- trigonal Ge2Bi2S5 [P3m1, trigonal], P3m1 ordering, 21% unlike pairs: r2SCAN+rVV10 volume 22.7 Å³/atom
- RuIrNi3Al5 [P-1], P-1 order with 33% unlike pairs: PBEsol volume 13.4 Å³/atom
- hexagonal UPdGe [P-62m, hexagonal]: BEEF-vdW net magnetic moment μ 0.89 Bohr magnetons per atom
- trigonal GaAl5P5As [P3m1, trigonal], -3.6% biaxial strain parallel to (0001), zero out-of-plane strain: MS2 hole effective mass (harmonic mean over directions) 0.412 m_e